TASK predicts that interstitial C near the polar-face SiO2/4H-SiC interfaces, model 3 (a-SiO2/4H-SiC(000-1) (C face), interface 2, 0.6 Å into the a-SiO2, q = +2: 1 C + 1 O neighbours, q = -2: 1 C + 1 H + 1 O + 1 Si neighbours) (remark: one site in one model; one charge is only metastable; includes a wider rearrangement of the stack; the defect moves or rebonds away from this site; the same calculation in HSE06 missed its lab check) has a (0/-2) charge transition level above the VBM of 4H-SiC of 3.14 eV.